gold dialuminide (space group No. 225), unsupported nanowire of diameter 1.07 nm with its axis along [110], made, 21 atoms per repeat, as Al14Au7 / r²SCAN (remark: not checked against measurements; partly reconstructed from the ideal cut) / excess energy with respect to bulk at 0 K 0.615 eV/atom / excess energy per unit nominal surface area at 0 K 1.46 J m-2
AlSc (space group No. 221), unsupported nanowire of diameter 0.77 nm with its axis along [111], made, 14 atoms per repeat, as Al7Sc7 / RPBE on rescaled r²SCAN geometries (remark: not checked against measurements; partly reconstructed from the ideal cut) / excess energy with respect to bulk at 0 K 0.830 eV/atom / excess energy per unit nominal surface area at 0 K 1.30 J m-2
NbSi2 (space group P6222), free-standing 1.62 nm thick (10-10) film, 23 atomic layers, both faces Si-terminated and cut 0.66 Å above the next Si layer / RPBE on rescaled r²SCAN geometries (remark: not checked against measurements) / E − E_bulk per atom (0 K, μ of excess atoms set to that of diamond-cubic Si) 0.197 eV/atom / excess energy per unit nominal surface area at 0 K with diamond-structure silicon as the reference for surplus atoms 1.72 J m-2
Cu2Al3 (space group P-3m1), free-standing 0.47 nm diameter [2-1-10] nanowire, 5 atoms per repeat, as Al3Cu2 / PBEsol on rescaled r²SCAN geometries (remark: not checked against measurements; run without spin, though it may be magnetic) / excess energy with respect to bulk at 0 K 1.285 eV/atom / excess energy per unit nominal surface area at 0 K 1.69 J m-2